Relaxed structures from a DFT study of interstitial H in amorphous In-Sn oxide (In:Sn = 5:1)

They can include metastable forms and reference structures, such as a clean host or a free molecule. Learned potentials proposed many of the starting structures, and made any amorphous part.

A periodic cell (HIn50O95Sn10, charge -1), relaxed in r2SCAN:
156
Lattice="12.6684 0 0 0 12.6684 0 0 0 12.6684" pbc="T T T"
In 7.738 3.847 0.081
Sn 10.137 11.071 0.088
O 6.581 5.643 0.161
O 3.457 6.661 0.164
In 7.589 7.527 0.403
In 2.974 11.624 0.524
In 1.461 5.806 0.64
O 3.56 9.457 0.649
O 6.714 0.02 0.674
O 9.15 9.336 0.733
O 12.086 4.781 0.929
In 4.612 4.965 0.968
O 6.176 8.909 1.177
O 1.087 1.696 1.256
O 11.656 8.052 1.252
In 7.23 10.707 1.308
In 5.284 1.329 1.38
O 5.923 3.374 1.528
O 9.141 6.585 1.48
O 10.571 1.281 1.555
In 0.626 9.491 1.558
O 11.514 10.714 1.593
In 12.395 0.112 1.668
O 2.671 4.458 1.706
O 9.032 11.645 1.737
O 1.629 7.587 1.837
O 1.486 11.454 1.94
In 10.536 3.361 1.958
In 3.813 7.879 2.005
O 8.444 2.906 2.05
In 11.274 6.295 2.217
O 3.961 12.63 2.181
In 1.155 3.369 2.528
O 4.916 6.276 2.625
In 8.746 0.749 2.687
In 10.271 9.342 2.741
O 6.664 1.286 3.232
O 0.421 5.536 3.299
O 8.255 8.767 3.329
O 6.651 11.149 3.309
Sn 6.948 3.344 3.384
O 10.172 4.929 3.409
In 2.405 0.102 3.564
O 11.998 2.977 3.593
In 8.665 6.691 3.608
O 0.286 9.195 3.635
O 0.195 0.188 3.767
O 7.218 5.282 3.941
In 1.161 7.381 4.017
O 10.64 7.544 3.971
O 1.966 2.237 4.08
O 3.189 7.947 4.126
O 10.68 10.731 4.192
O 5.189 3.611 4.298
In 5.114 5.781 4.62
Sn 7.009 9.656 4.558
In 5.778 12.601 4.587
O 9.223 0.328 4.738
In 0.085 10.928 4.703
In 11.794 4.775 4.828
O 8.273 3.021 4.919
O 2.161 11.168 4.982
O 3.925 0.618 5.095
O 5.97 8.011 5.082
In 12.626 1.705 5.234
In 3.566 2.772 5.212
O 5.44 10.636 5.6
In 4.021 9.015 5.657
O 3.381 4.984 5.825
O 0.102 6.694 5.772
O 8.573 6.93 5.893
Sn 9.948 11.305 5.909
O 8.09 10.444 6.048
In 8.289 4.777 6.117
In 10.668 7.462 6.234
Sn 8.824 1.596 6.265
O 0.399 3.836 6.314
O 11.882 12.117 6.263
O 6.798 0.603 6.421
O 10.841 2.26 6.469
O 10.463 5.08 6.504
O 6.25 5.401 6.506
O 1.484 1.12 6.689
O 10.811 9.566 6.697
In 2.795 11.947 6.806
In 1.566 5.617 6.971
In 6.646 7.474 7.137
O 4.021 2.53 7.239
O 4.432 7.48 7.199
O 2.945 9.796 7.228
O 9.406 12.613 7.394
O 8.219 3.07 7.526
In 6.564 11.178 7.492
In 4.739 4.55 7.693
Sn 11.492 3.765 7.831
O 4.553 12.083 7.962
In 12.574 0.293 8.063
In 5.589 1.281 8.063
In 2.045 2.561 8.241
O 1.655 7.331 8.23
O 6.318 9.307 8.3
O 2.754 4.601 8.488
O 10.843 7.437 8.485
Sn 3.351 8.4 8.612
O 12.66 2.307 8.677
O 0.084 5.227 8.672
O 1.709 12.042 8.738
O 7.761 7.036 8.828
In 10.965 9.632 8.789
H 5.401 5.747 8.96
O 5.858 3.133 9.085
O 9.035 10.302 9.109
O 7.268 12.505 9.149
O 10.256 4.196 9.39
O 11.391 11.802 9.351
Sn 9.297 12.295 9.427
Sn 0.011 7.114 9.474
In 8.133 3.049 9.616
O 0.142 9.164 9.58
In 9.423 6.135 9.718
O 9.598 1.574 9.851
In 7.633 8.956 9.96
In 3.415 11.962 10.01
O 5.019 0.751 10.114
O 2.841 2.367 10.144
O 3.715 7.12 10.148
O 3.492 9.727 10.18
In 2.67 5.308 10.461
O 7.887 4.83 10.646
In 6.044 5.952 10.642
Sn 4.806 2.584 10.881
In 0.196 11.058 10.912
O 11.263 6.354 10.965
O 1.171 6.845 11.165
O 8.829 7.608 11.221
O 6.212 7.914 11.227
O 4.526 4.54 11.345
O 10.946 9.886 11.319
In 6.652 12.549 11.27
O 12.253 2.346 11.443
In 11.764 4.326 11.442
O 6.868 2.31 11.476
O 7.083 10.461 11.485
O 9.083 12.349 11.529
O 1.867 12.467 11.511
O 1.384 4.289 11.734
In 2.56 8.337 11.656
O 4.564 11.576 11.838
In 10.455 1.447 11.855
In 1.655 2.034 11.916
In 5.211 9.58 11.934
In 10.583 8.024 12.189
O 1.169 9.785 12.233
O 11.703 12.37 12.269
O 9.848 3.469 12.465
O 3.916 1.984 12.589

A periodic cell (HIn50O95Sn10, charge -1), relaxed in HSE06:
156
Lattice="12.6684 0 0 0 12.6684 0 0 0 12.6684" pbc="T T T"
In 7.728 3.822 0.082
Sn 10.127 11.103 0.126
O 6.59 5.621 0.176
O 3.438 6.642 0.173
In 7.591 7.517 0.397
In 2.947 11.587 0.498
In 1.45 5.806 0.634
O 3.585 9.413 0.646
O 6.624 12.625 0.618
O 9.146 9.389 0.763
O 12.068 4.817 0.916
In 4.612 4.962 0.978
O 1.071 1.718 1.227
O 6.235 8.931 1.152
O 11.622 8.079 1.262
In 7.237 10.729 1.349
In 5.275 1.313 1.362
O 5.905 3.355 1.546
O 9.133 6.625 1.503
O 10.595 1.319 1.601
In 0.593 9.509 1.559
O 11.495 10.747 1.624
In 12.4 0.138 1.68
O 2.657 4.467 1.696
O 9.001 11.731 1.72
O 1.589 7.597 1.82
In 10.546 3.388 1.948
O 1.471 11.465 1.929
In 3.738 7.847 2.022
O 8.449 2.92 2.056
O 3.92 12.637 2.127
In 11.271 6.318 2.218
In 1.185 3.353 2.519
In 8.809 0.79 2.743
O 4.864 6.267 2.651
In 10.269 9.339 2.763
O 6.692 1.266 3.217
O 0.404 5.591 3.29
O 6.641 11.129 3.334
Sn 6.953 3.323 3.383
O 10.187 4.934 3.392
O 8.265 8.765 3.377
In 2.423 0.101 3.552
O 12.044 3.019 3.585
In 8.665 6.687 3.618
O 0.272 9.226 3.631
O 0.199 0.227 3.774
O 7.221 5.265 3.922
In 1.13 7.419 4.027
O 10.636 7.539 3.983
O 2.016 2.236 4.056
O 3.144 8.004 4.122
O 10.669 10.735 4.206
O 5.211 3.583 4.315
In 5.141 5.733 4.623
Sn 7.013 9.651 4.585
In 5.827 12.604 4.609
In 0.079 10.968 4.679
O 9.244 0.337 4.767
In 11.807 4.807 4.812
O 8.265 3.006 4.93
O 2.14 11.214 4.974
O 3.964 0.608 5.069
O 5.984 8.004 5.103
In 12.666 1.762 5.225
In 3.589 2.749 5.221
O 5.447 10.622 5.605
In 4.05 8.982 5.666
O 3.401 4.969 5.84
O 0.109 6.7 5.777
O 8.579 6.891 5.894
Sn 9.955 11.297 5.927
O 8.088 10.482 6.043
In 8.296 4.758 6.117
In 10.659 7.441 6.244
Sn 8.849 1.596 6.284
O 0.391 3.859 6.296
O 11.886 12.05 6.296
O 6.814 0.613 6.434
O 10.859 2.259 6.463
O 10.474 5.067 6.485
O 6.254 5.383 6.515
O 1.485 1.152 6.653
O 10.761 9.535 6.698
In 2.826 11.945 6.778
In 1.562 5.606 6.977
O 4.024 2.517 7.243
In 6.647 7.447 7.153
O 4.439 7.485 7.223
O 2.953 9.782 7.201
O 9.427 12.613 7.408
O 8.245 3.069 7.531
In 6.563 11.171 7.493
In 4.732 4.537 7.696
Sn 11.5 3.768 7.819
O 4.58 12.071 7.942
In 12.593 0.285 8.043
In 5.588 1.266 8.066
In 2.055 2.536 8.248
O 1.628 7.332 8.216
O 6.379 9.294 8.266
O 2.748 4.587 8.489
O 10.852 7.429 8.486
O -0.001 2.3 8.641
Sn 3.312 8.387 8.6
O 0.079 5.229 8.664
O 1.779 12.125 8.667
O 7.785 7.032 8.829
In 10.982 9.632 8.761
H 5.404 5.736 8.965
O 5.857 3.109 9.081
O 7.281 12.488 9.144
O 9.079 10.295 9.15
O 10.262 4.206 9.369
O 11.423 11.806 9.36
Sn 9.307 12.285 9.439
Sn 0.003 7.106 9.477
In 8.134 3.05 9.613
O 0.107 9.149 9.611
In 9.429 6.133 9.728
O 9.575 1.567 9.864
In 7.636 8.944 9.947
In 3.398 11.93 9.996
O 5.004 0.736 10.112
O 2.841 2.378 10.149
O 3.684 7.113 10.136
O 3.43 9.704 10.142
In 2.675 5.302 10.462
O 7.891 4.823 10.641
In 6.05 5.927 10.653
Sn 4.806 2.573 10.879
O 11.255 6.363 10.972
In 0.151 11.052 10.969
O 1.165 6.853 11.158
O 8.832 7.615 11.236
O 6.208 7.885 11.221
In 6.622 12.504 11.234
O 4.531 4.53 11.339
O 12.245 2.37 11.427
O 10.961 9.917 11.387
O 7.055 10.441 11.404
O 6.852 2.32 11.478
In 11.766 4.343 11.452
O 9.094 12.346 11.53
O 1.838 12.455 11.484
In 2.559 8.333 11.649
O 1.377 4.303 11.727
In 10.458 1.46 11.841
O 4.51 11.513 11.797
In 1.645 2.033 11.896
In 5.237 9.555 11.96
In 10.57 8.053 12.196
O 1.196 9.804 12.256
O 11.685 12.401 12.304
O 9.839 3.458 12.47
O 3.92 1.985 12.575

A periodic cell (HIn50O95Sn10, charge -1), relaxed in r2SCAN:
156
Lattice="12.6684 0 0 0 12.6684 0 0 0 12.6684" pbc="T T T"
Sn 10.135 10.971 0.054
In 7.811 3.863 0.185
O 6.631 5.617 0.214
O 3.646 6.845 0.172
In 7.607 7.513 0.369
In 3.031 11.741 0.455
O 6.549 12.605 0.597
In 1.608 5.863 0.689
O 9.166 9.271 0.706
O 3.559 9.644 0.66
O 12.255 4.673 1.049
In 4.692 5.063 1.053
O 11.699 8.027 1.22
O 6.114 8.83 1.209
In 7.188 10.655 1.238
O 1.08 1.676 1.264
In 5.311 1.382 1.384
O 9.164 6.559 1.46
O 10.573 1.206 1.628
O 5.933 3.387 1.611
In 0.628 9.563 1.57
O 11.473 10.7 1.613
In 12.385 0.084 1.672
O 2.735 4.461 1.696
O 8.969 11.615 1.666
O 1.725 7.712 1.783
O 1.519 11.52 1.897
In 10.549 3.277 2.002
In 3.978 8.035 2
O 8.46 2.844 2.195
In 11.292 6.265 2.151
O 3.995 12.662 2.207
In 1.176 3.384 2.47
In 8.751 0.667 2.721
O 4.82 6.309 2.747
In 10.31 9.285 2.765
O 6.662 1.257 3.254
O 10.213 4.904 3.331
O 0.503 5.643 3.275
O 8.312 8.718 3.329
O 6.617 11.087 3.261
In 2.379 0.13 3.54
Sn 6.947 3.317 3.492
O 12.042 2.991 3.587
In 8.695 6.614 3.614
O 0.231 9.229 3.61
O 0.193 0.148 3.795
O 7.199 5.272 3.925
O 1.988 2.265 4.042
In 1.217 7.47 3.984
O 10.655 7.474 4.005
O 3.17 8.197 4.037
O 10.66 10.642 4.281
O 5.168 3.605 4.365
Sn 7.052 9.636 4.523
In 5.672 12.535 4.479
In 11.884 4.852 4.724
In 5.168 5.763 4.699
O 9.164 0.232 4.76
In 0.087 10.902 4.791
O 6.023 8.01 4.998
O 2.199 11.171 5.036
O 3.889 0.659 5.121
In 12.568 1.709 5.202
O 8.149 3.055 5.175
In 3.508 2.838 5.278
In 4.022 9.073 5.62
O 5.414 10.622 5.588
O 0.202 6.81 5.808
O 3.331 5.018 5.918
O 8.536 6.902 5.955
Sn 9.914 11.2 5.997
O 8.04 10.295 6.136
O 6.719 0.372 6.295
Sn 8.643 1.435 6.292
O 0.331 3.839 6.275
O 10.519 5.156 6.253
In 10.628 7.457 6.272
O 11.826 12.141 6.269
O 10.65 2.216 6.422
In 8.353 4.764 6.415
O 1.429 1.212 6.647
O 6.266 5.331 6.631
In 2.834 12.143 6.756
O 4.532 7.414 6.921
O 10.774 9.535 6.852
In 6.731 7.447 7.041
In 1.446 5.691 7.088
O 4.031 2.626 7.319
O 3.137 9.789 7.44
O 9.341 12.528 7.426
Sn 1.09 9.178 7.468
In 6.428 11.131 7.496
Sn 11.326 3.738 7.627
O 7.553 2.409 7.744
In 4.553 4.765 7.777
In 5.676 1.42 7.895
O 4.517 12.238 7.985
In 12.455 0.316 8.063
In 1.925 2.563 8.246
O 2.006 7.466 8.213
O 9.461 4.285 8.427
O 6.02 9.212 8.382
O 10.649 7.324 8.462
O 12.49 2.357 8.61
O 2.477 4.561 8.565
O 12.402 5.228 8.588
Sn 3.947 8.222 8.639
H 11.871 6.058 8.69
O 1.702 12.182 8.656
O 7.492 6.897 8.909
In 10.901 9.362 9.016
O 8.998 10.183 9.174
O 7.223 12.243 9.174
O 5.713 3.803 9.345
O 0.303 9.647 9.28
O 4.362 6.337 9.418
O 11.301 11.902 9.412
Sn 9.246 12.224 9.453
In 8.011 3.039 9.674
In 9.372 6.111 9.697
O 9.491 1.567 9.905
In 3.365 12.544 9.943
O 5.26 1.044 9.964
In 7.544 8.896 9.99
O 2.851 2.095 10.065
O 3.619 9.107 10.366
In 2.651 5.417 10.491
In 6.117 5.798 10.611
O 8.029 4.804 10.769
In 0.184 11.174 10.841
Sn 4.826 2.726 10.936
O 10.983 6.022 11.131
O 8.832 7.652 11.167
O 6.181 7.803 11.248
In 6.539 12.453 11.209
O 11.018 9.757 11.265
O 12.229 2.315 11.414
O 1.274 6.734 11.402
O 4.456 11.576 11.493
O 9.05 12.251 11.53
O 1.812 12.535 11.501
O 6.841 2.431 11.559
In 11.962 4.324 11.615
O 4.403 4.587 11.559
O 6.997 10.374 11.573
O 1.479 4.172 11.718
In 10.424 1.406 11.848
In 1.638 2.026 11.926
In 2.349 8.4 11.852
In 5.119 9.492 11.892
In 10.639 7.859 12.136
O 1.071 9.921 12.236
O 11.656 12.333 12.276
O 3.92 1.826 12.513
O 9.877 3.378 12.577

A periodic cell (HIn50O95Sn10, charge -1), relaxed in HSE06:
156
Lattice="12.6684 0 0 0 12.6684 0 0 0 12.6684" pbc="T T T"
Sn 10.111 10.994 0.074
In 7.807 3.839 0.188
O 6.655 5.594 0.237
O 3.667 6.838 0.229
In 7.602 7.508 0.368
In 2.999 11.718 0.424
O 6.465 12.557 0.549
In 1.618 5.88 0.725
O 9.142 9.311 0.722
O 3.581 9.641 0.659
O 12.267 4.711 1.035
In 4.709 5.066 1.075
O 1.054 1.686 1.221
O 11.671 8.055 1.223
O 6.129 8.83 1.202
In 7.171 10.664 1.248
In 5.298 1.366 1.366
O 9.165 6.606 1.474
O 5.92 3.364 1.628
In 0.591 9.587 1.566
O 11.439 10.72 1.63
O 8.921 11.677 1.639
In 12.377 0.102 1.687
O 10.594 1.224 1.718
O 2.737 4.473 1.701
O 1.723 7.762 1.754
O 1.492 11.531 1.885
In 10.555 3.288 2.008
In 3.976 8.037 2.02
O 3.941 0.008 2.141
In 11.294 6.286 2.138
O 8.464 2.847 2.217
In 1.21 3.355 2.434
In 8.789 0.68 2.766
O 4.806 6.308 2.783
In 10.298 9.287 2.783
O 6.671 1.236 3.243
O 0.492 5.736 3.24
O 10.236 4.918 3.308
O 6.593 11.057 3.275
O 8.316 8.713 3.364
In 2.391 0.117 3.53
Sn 6.952 3.293 3.496
O 12.099 3.055 3.564
In 8.701 6.61 3.609
O 0.224 9.266 3.608
O 0.199 0.19 3.809
O 7.221 5.25 3.922
O 2.033 2.264 4.013
In 1.214 7.527 3.989
O 10.647 7.476 4.018
O 3.16 8.258 4.035
O 10.644 10.647 4.294
O 5.189 3.587 4.377
Sn 7.057 9.63 4.543
In 5.719 12.529 4.508
In 11.916 4.911 4.698
In 5.198 5.723 4.709
O 9.147 0.223 4.79
In 0.072 10.942 4.778
O 6.035 8.012 5.028
O 2.169 11.215 5.039
O 3.919 0.648 5.088
In 12.639 1.791 5.176
O 8.13 3.037 5.201
In 3.531 2.819 5.277
In 4.057 9.038 5.643
O 5.416 10.61 5.601
O 0.232 6.801 5.796
O 3.352 4.995 5.929
O 8.53 6.885 5.963
Sn 9.914 11.184 6.019
O 8.035 10.308 6.139
O 0.321 3.852 6.235
O 10.528 5.156 6.218
O 6.726 0.361 6.316
Sn 8.654 1.426 6.316
In 10.608 7.446 6.276
O 11.822 12.074 6.309
O 10.653 2.212 6.404
In 8.365 4.762 6.396
O 1.456 1.253 6.616
O 6.273 5.319 6.636
In 2.843 12.173 6.732
O 4.543 7.397 6.942
O 10.731 9.501 6.858
In 1.454 5.691 7.09
In 6.732 7.426 7.059
O 4.045 2.612 7.311
O 3.15 9.756 7.446
O 9.35 12.519 7.441
Sn 1.098 9.186 7.47
In 6.411 11.115 7.504
Sn 11.323 3.739 7.585
O 7.553 2.368 7.769
In 4.554 4.745 7.778
In 5.677 1.407 7.899
In 12.452 0.314 8.05
O 4.512 12.24 7.972
In 1.927 2.557 8.244
O 2 7.464 8.208
O 9.462 4.288 8.394
O 6.029 9.198 8.384
O 12.39 5.224 8.541
O 10.652 7.308 8.465
O 12.493 2.356 8.556
O 2.47 4.552 8.565
H 11.858 6.049 8.646
Sn 3.93 8.191 8.646
O 1.719 12.226 8.602
O 7.513 6.907 8.913
In 10.903 9.339 9.006
O 9.026 10.171 9.208
O 7.224 12.2 9.177
O 5.701 3.798 9.349
O 0.279 9.682 9.266
O 4.363 6.311 9.414
O 11.308 11.957 9.445
Sn 9.245 12.211 9.465
In 8.011 3.041 9.67
In 9.377 6.107 9.703
O 9.461 1.558 9.912
In 3.344 12.554 9.925
O 5.26 1.041 9.963
In 7.545 8.883 9.989
O 2.85 2.086 10.051
O 3.625 9.024 10.39
In 2.671 5.39 10.502
In 6.118 5.781 10.617
O 8.03 4.802 10.751
Sn 4.839 2.723 10.939
In 0.137 11.167 10.87
O 10.982 6.032 11.145
O 8.833 7.652 11.178
In 6.483 12.392 11.175
O 6.194 7.771 11.256
O 11.015 9.775 11.296
O 12.216 2.352 11.384
O 1.328 6.714 11.431
O 4.404 11.539 11.441
O 6.968 10.345 11.545
O 9.053 12.244 11.524
O 1.784 12.534 11.477
O 6.833 2.46 11.555
In 11.994 4.355 11.621
O 4.421 4.585 11.567
O 1.49 4.158 11.711
In 10.432 1.418 11.809
In 1.622 2.019 11.894
In 2.353 8.395 11.902
In 5.118 9.457 11.888
In 10.62 7.88 12.144
O 1.085 9.931 12.241
O 11.63 12.359 12.308
O 3.924 1.836 12.492
O 9.862 3.346 12.602

A periodic cell (In50O95Sn10), relaxed in r2SCAN:
155
Lattice="12.6684 0 0 0 12.6684 0 0 0 12.6684" pbc="T T T"
O 3.594 6.756 0.118
Sn 10.082 11.018 0.059
In 7.754 3.795 0.18
O 6.659 5.62 0.269
In 7.585 7.516 0.466
In 3.033 11.736 0.474
O 3.461 9.573 0.639
O 6.487 12.564 0.618
In 1.631 5.786 0.738
O 9.108 9.32 0.742
In 4.712 5.007 1.092
O 1.14 1.587 1.25
O 12.381 4.692 1.195
O 6.063 8.846 1.236
O 11.651 8.047 1.34
In 7.163 10.667 1.29
In 5.293 1.353 1.425
O 9.225 6.661 1.534
In 12.387 0.053 1.615
O 10.633 1.241 1.611
O 5.99 3.339 1.573
In 0.616 9.504 1.585
O 11.458 10.699 1.59
O 8.946 11.664 1.665
O 2.755 4.439 1.835
In 10.584 3.332 1.901
O 1.7 7.616 1.861
O 1.511 11.444 1.884
In 3.959 8.009 1.985
O 8.519 2.815 2.25
O 3.979 12.619 2.224
In 11.416 6.283 2.336
In 1.181 3.277 2.469
In 8.829 0.705 2.734
O 4.81 6.305 2.738
In 10.257 9.249 2.746
O 6.7 1.21 3.263
O 10.222 4.874 3.346
O 6.604 11.039 3.32
O 8.28 8.678 3.36
In 2.364 0.068 3.549
Sn 7.004 3.272 3.5
O 12.045 2.901 3.628
O 0.225 9.177 3.646
O 0.17 0.104 3.716
O 0.4 5.728 3.714
In 8.706 6.574 3.651
O 7.172 5.25 3.846
O 3.202 8.283 4.027
O 1.971 2.189 4.064
In 1.306 7.501 4.09
O 10.637 7.485 4.133
O 5.198 3.479 4.284
O 10.588 10.627 4.254
In 5.694 12.518 4.511
Sn 7.06 9.599 4.582
In 5.19 5.641 4.671
In 12.667 10.905 4.686
O 9.211 0.254 4.782
In 11.74 4.585 4.838
O 3.868 0.576 5.103
O 6.034 7.968 5.076
O 2.061 11.133 5.104
In 12.485 1.532 5.208
In 3.516 2.812 5.247
O 8.203 3.087 5.196
In 4.099 8.974 5.669
O 5.425 10.578 5.662
O 3.513 4.939 5.853
O 8.513 6.846 5.972
Sn 9.917 11.216 5.996
O 8.08 10.271 6.18
O 11.822 12.192 6.2
O 6.721 0.367 6.322
Sn 8.64 1.444 6.299
In 10.533 7.516 6.334
O 10.684 2.326 6.39
O 10.623 5.256 6.413
O 0.525 7.488 6.387
O 0.37 4.024 6.524
In 8.396 4.727 6.533
O 1.377 1.18 6.65
O 6.311 5.265 6.666
In 2.818 12.142 6.741
O 10.96 9.612 6.848
O 4.504 7.357 7.007
In 6.73 7.352 7.083
O 3.956 2.526 7.293
O 2.943 9.601 7.389
O 9.397 12.559 7.429
In 6.443 11.132 7.542
In 1.091 5.697 7.631
O 7.572 2.407 7.735
In 4.539 4.696 7.747
Sn 11.329 3.672 7.82
Sn 1.152 8.822 7.776
In 5.66 1.425 7.95
O 4.493 12.159 7.98
In 12.493 0.196 8.068
In 1.898 2.563 8.23
O 5.973 9.199 8.431
O 9.43 4.273 8.468
O 10.489 7.439 8.474
O 1.694 12.019 8.63
O 12.488 2.187 8.655
O 2.529 4.539 8.652
O 2.086 7.315 8.685
Sn 4.088 8.16 8.756
O 12.313 4.944 9.049
O 7.504 6.901 8.964
In 10.778 9.418 9.044
O 8.884 10.232 9.136
O 7.222 12.332 9.157
O 5.648 3.577 9.259
O 0.203 9.579 9.261
O 11.282 11.795 9.395
O 4.498 6.266 9.461
Sn 9.236 12.264 9.456
In 7.99 2.998 9.683
In 9.436 6.105 9.761
O 9.564 1.596 9.862
In 3.329 12.458 9.938
O 5.191 0.928 9.989
O 2.807 2.004 10.051
In 7.534 8.884 10.051
O 3.577 9.117 10.382
In 2.836 5.43 10.596
In 6.196 5.821 10.684
O 8.005 4.765 10.766
Sn 4.803 2.638 10.926
In 0.123 11.144 10.9
In 12.292 4.558 11.241
O 8.771 7.632 11.245
In 6.555 12.463 11.231
O 10.914 6.043 11.305
O 6.119 7.824 11.279
O 10.93 9.754 11.283
O 1.226 6.613 11.426
O 6.841 2.329 11.513
O 12.255 2.497 11.475
O 4.418 11.543 11.53
O 9.015 12.296 11.515
O 1.764 12.457 11.5
O 4.556 4.518 11.59
O 6.979 10.383 11.579
In 10.471 1.514 11.818
O 1.67 4.133 11.77
In 2.292 8.327 11.823
In 1.623 1.983 11.906
In 5.09 9.515 11.93
O 0.932 9.766 12.205
O 11.615 12.373 12.237
In 10.56 7.859 12.265
O 3.905 1.785 12.532
O 9.773 3.362 12.585
